[r2SCAN] AgLa2P2O [No. 12], at 300 K: force from third-order IFCs as % of that from second-order IFCs at classical thermal displacements = 17, % of heat-carrying phonon scattering from 4ph processes = 9, percentage of κ_lat carried by phonon coherences = 6
[r²SCAN+U] CrTmTeO6 [No. 163], at 300 K: force from third-order IFCs as % of that from second-order IFCs at classical thermal displacements = 13, % of heat-carrying phonon scattering from 4ph processes = 4, percentage of κ_lat carried by phonon coherences = 2
[r²SCAN+rVV10] Mn2CrSe6 [C2/m], at 600 K: force from third-order IFCs as % of that from second-order IFCs at classical thermal displacements = 28, % of heat-carrying phonon scattering from 4ph processes = 11, percentage of κ_lat carried by phonon coherences = 2
[r2SCAN] Na3As-type Li3P, at 300 K: force from third-order IFCs as % of that from second-order IFCs at classical thermal displacements = 20, % of heat-carrying phonon scattering from 4ph processes = 10, percentage of κ_lat carried by phonon coherences = 14
[r2SCAN] InMnLa3S7 [No. 173], at 300 K: force from third-order IFCs as % of that from second-order IFCs at classical thermal displacements = 19, % of heat-carrying phonon scattering from 4ph processes = 5, percentage of κ_lat carried by phonon coherences = 16
[r²SCAN+rVV10] CdCl2-type CdBr2 [No. 166], at 300 K: force from third-order IFCs as % of that from second-order IFCs at classical thermal displacements = 25, % of heat-carrying phonon scattering from 4ph processes = 10, percentage of κ_lat carried by phonon coherences = 5
[r2SCAN] D022 Ni3Nb, at 300 K: force from third-order IFCs as % of that from second-order IFCs at classical thermal displacements = 14, % of heat-carrying phonon scattering from 4ph processes = 15, percentage of κ_lat carried by phonon coherences = 1
[r2SCAN] CrAlGd3S7 [No. 1], at 600 K: force from third-order IFCs as % of that from second-order IFCs at classical thermal displacements = 25, % of heat-carrying phonon scattering from 4ph processes = 9, percentage of κ_lat carried by phonon coherences = 40
[r2SCAN] orthorhombic Ca2Ge, at 600 K: force from third-order IFCs as % of that from second-order IFCs at classical thermal displacements = 25, % of heat-carrying phonon scattering from 4ph processes = 15, percentage of κ_lat carried by phonon coherences = 26
[r2SCAN] Rh2O3(II)-type Al2O3, at 300 K: force from third-order IFCs as % of that from second-order IFCs at classical thermal displacements = 10, % of heat-carrying phonon scattering from 4ph processes = 3, percentage of κ_lat carried by phonon coherences = 4
[r2SCAN] half-Heusler SnNiTh, at 300 K: force from third-order IFCs as % of that from second-order IFCs at classical thermal displacements = 14, % of heat-carrying phonon scattering from 4ph processes = 7, percentage of κ_lat carried by phonon coherences = 2
[r2SCAN] half-Heusler PtDySb, at 600 K: force from third-order IFCs as % of that from second-order IFCs at classical thermal displacements = 22, % of heat-carrying phonon scattering from 4ph processes = 14, percentage of κ_lat carried by phonon coherences = 4